{"formula": "a-InGaZnO₄ cooled at a rate of 3 × 10¹² K/s", "case": "Zn atom (bonded to 4 O; 3.35 Å from the defect) at an O vacancy holding one H (charge -1; as H on metal; the missing O was bonded to 1 In, 1 Ga and 2 Zn; nearest metals Zn at 1.3 Å, Ga at 1.9 Å, Zn at 1.9 Å, In at 2.6 Å and Ga at 3.2 Å)", "xc": "DFT (r2SCAN)", "remark": "such values missed their lab check; a learned potential made the glass; it may ionize in a larger cell; metals trap two of the electrons, and in HSE06 such forms are almost never as stable as charge +1", "zinc-67 quadrupolar coupling C_Q [MHz]": 25.2, "quadrupolar asymmetry": 0.44}